First-principles data

According to r2SCAN meta-GGA, Sr$_2$GdO$_4$ (Pbam, orthorhombic) has a B$_0$ of 98 GPa. At the r2SCAN meta-GGA level, Cs$_2$CdPdF$_6$ (I4/mmm, tetragonal) shows a calculated electronic band gap of 1.51 eV. According to r2SCAN meta-GGA, MgFe$_2$B$_4$ (Immm, orthorhombic) has a B$_0$ of 198 GPa. At the r2SCAN meta-GGA level, ordered AgIn$_{0.5}$Ga$_{1.5}$ (R$\bar{3}$m, rhombohedral) shows a mean atomic volume of 19.0 A^3/atom. At the HSE06 hybrid DFT level, Hf$_3$Ni$_4$Bi$_2$Sb$_2$ (I$\bar{4}$2m, tetragonal) shows a calculated smallest direct gap of 1.24 eV, a calculated E$_g$ (with SOC) of 0.54 eV and a calculated min. direct gap (incl. SOC) of 1.19 eV. At the r2SCAN meta-GGA level, Cs$_4$Np$_3$Si$_4$O$_{17}$ (C2/m, monoclinic) shows a calculated electronic band gap of 0.30 eV. At the r2SCAN meta-GGA level, ScTiSbO$_6$ (P$\bar{3}$1c, trigonal) shows an average electron effective mass of 1.80 m0. At the GW (G0W0@r2SCAN) level, half-Heusler ScNiSb (F$\bar{4}$3m, cubic) shows a quasiparticle weight at the valence band maximum of 0.75 and a quasiparticle weight at the conduction band minimum of 0.71. At the r2SCAN meta-GGA level, HfRh$_5$P (P4/mmm, tetragonal) shows an unscreened plasma frequency of 4.76 eV, a root-mean-square Fermi velocity of 5.08 ×10⁵ m/s, a ρ$_0$ × λ of 12.0 ×10⁻¹⁶ Ω m², a smallest principal plasma frequency of 4.64 eV, a largest intraband plasma frequency of 4.98 eV and an electrical resistivity times electron mean free path (ρ·λ) for transport along the best axis of 10.9 ×10⁻¹⁶ Ω m². According to r2SCAN meta-GGA, Sr6NbO8 (Fm-3m) has a Bader volume averaged over Sr sites of 17.4 Å³, a Bader volume averaged over Nb sites of 10.8 Å³ and a Bader volume averaged over O sites of 17.3 Å³. At the r2SCAN meta-GGA level, Ac$_2$MgGa$_7$ (P$\bar{4}$m2, tetragonal) shows an unscreened plasma frequency of 4.16 eV, a root-mean-square Fermi velocity of 7.31 ×10⁵ m/s, a ρ$_0$ × λ of 22.9 ×10⁻¹⁶ Ω m², a smallest principal plasma frequency of 2.61 eV, a largest intraband plasma frequency of 4.75 eV and an electrical resistivity times electron mean free path (ρ·λ) for transport along the best axis of 18.5 ×10⁻¹⁶ Ω m². At the r2SCAN meta-GGA level, Ti6MoPd (I4/mmm) shows a modulus of elasticity in shear of 48.9 GPa, a Young's modulus of 131 GPa, a lateral contraction ratio ν of 0.34, a density ρ of 6.19 g/cm³, a hydrostatic bulk modulus of 131 GPa and a universal anisotropy index A^U of 0.46. According to r2SCAN+rVV10, FeNb$_2$S$_4$ (P$\bar{3}$m1, trigonal) has a Fe 3d PDOS at E$_F$ (states/eV/Fe atom) of 0.84, a Nb 4d PDOS at E$_F$ (states/eV/Nb atom) of 0.47 and a S 3p PDOS at E$_F$ (states/eV/S atom) of 0.085. According to r2SCAN+rVV10, Na$_2$AgInBr$_6$ (R3, rhombohedral) has an average electron effective mass of 0.43 m0. At the r2SCAN meta-GGA level, barium orthotellurate (R$\bar{3}$, rhombohedral) shows a calculated electronic band gap of 4.21 eV. According to r2SCAN+rVV10, PdGeS$_3$ (C2/m, monoclinic) has an average electron effective mass of 0.54 m0. According to r2SCAN meta-GGA, Ti$_2$MoSn (P4/mmm, tetragonal) has a Bader volume averaged over Ti sites of 11.3 Å³, a Bader volume averaged over Mo sites of 21.6 Å³ and a Bader volume averaged over Sn sites of 24.7 Å³. At the r2SCAN+rVV10 level, CaEu₂AsBr₃ (P4/mmm, no. 123) shows a Ca 3d PDOS at E$_F$ (states/eV/Ca atom) of 0.015, a Eu 5d PDOS at E$_F$ (states/eV/Eu atom) of 0.020, a Eu 4f PDOS at E$_F$ (states/eV/Eu atom) of 0.14, an As 4s PDOS at E$_F$ (states/eV/As atom) of 0.00, an As 4p PDOS at E$_F$ (states/eV/As atom) of 0.023 and a Br 4p PDOS at E$_F$ (states/eV/Br atom) of 0.002. At the r2SCAN meta-GGA level, La$_4$Ir$_3$Ga$_{16}$ (P4/mmm, tetragonal) shows a La 5d PDOS at E$_F$ (states/eV/La atom) of 0.16, a La 4f PDOS at E$_F$ (states/eV/La atom) of 0.058, an Ir 5d PDOS at E$_F$ (states/eV/Ir atom) of 0.16, a Ga 4s PDOS at E$_F$ (states/eV/Ga atom) of 0.025 and a Ga 4p PDOS at E$_F$ (states/eV/Ga atom) of 0.12. According to r2SCAN meta-GGA, Ba$_3$Au$_2$Al$_2$ (Immm, orthorhombic) has a shortest Au–Al distance of 2.59 Å and a shortest Ba–Au distance of 3.37 Å. At the r2SCAN+rVV10 level, KAgZrTeSe$_2$ (P2$_1$/m, monoclinic) shows an Ag 4d PDOS at E$_F$ (states/eV/Ag atom) of 0.008, a Zr 4d PDOS at E$_F$ (states/eV/Zr atom) of 0.099, a Te 5s PDOS at E$_F$ (states/eV/Te atom) of 0.00, a Te 5p PDOS at E$_F$ (states/eV/Te atom) of 0.044 and a Se 4p PDOS at E$_F$ (states/eV/Se atom) of 0.006. At the r2SCAN meta-GGA level, Lu3PtAl3Si2 (P-62m) shows an imaginary dielectric function ε$_2$ (interband only) at 0.5 eV of 35, an imaginary dielectric function ε$_2$ (interband only) at 0.75 eV of 12, an imaginary dielectric function ε$_2$ (interband only) at 1 eV of 13, an imaginary dielectric function ε$_2$ (interband only) at 1.25 eV of 16, an imaginary dielectric function ε$_2$ (interband only) at 1.5 eV of 19 and an imaginary dielectric function ε$_2$ (interband only) at 2 eV of 23. At the HSE06 hybrid DFT level, La$_4$YP$_5$ (I4/m, tetragonal) shows a calculated electronic band gap of 0.00 eV. At the r2SCAN+rVV10 level, CaAg$_2$SiSe$_4$ (I222, orthorhombic) shows a modulus of elasticity in shear of 12.4 GPa, a Young's modulus of 34.1 GPa, a lateral contraction ratio ν of 0.37, a density ρ of 5.23 g/cm³, a hydrostatic bulk modulus of 41.0 GPa and a universal anisotropy index A^U of 0.95.